Simulation summary

| compound | symmetry | method | ΔE$_{f}$ [eV atom⁻¹] | experiment |
|---|---|---|---|---|
| urania | Cmce | r2SCAN+U | -3.70 | UO2 (Fm-3m): formation enthalpy -270 kcal/mol (298 K) |
| Fe$_{4}$BP | Pmn2$_{1}$ | r2SCAN | -0.24 | - |
| TaHfCsO$_{5}$ | C2/m | PBEsol | -2.98 | - |
| Rb2PaF6 | P-31m | r2SCAN | -3.65 | - |
| AgNbO3 | R-3 | r2SCAN | -2.08 | - |
| magnesium pyrosulfate | C2/c | PBE | -1.62 | - |
| Al$_{3}$ScN$_{4}$ | Pmn2$_{1}$ | r2SCAN | -1.66 | - |
| orthorhombic palladium diselenide | Pbca | r2SCAN+rVV10 | -0.31 | - |
| RaS·8H$_{2}$O | P4 | r2SCAN+rVV10 | -1.14 | - |
| SnZrBa$_{2}$O$_{6}$ | P$\bar{3}$m1 | HSEsol | -2.90 | - |
| AlMgKH$_{6}$ | P312 | HSE06 | -0.22 | - |
| Mg3In | R-3m | PBE | -0.08 | - |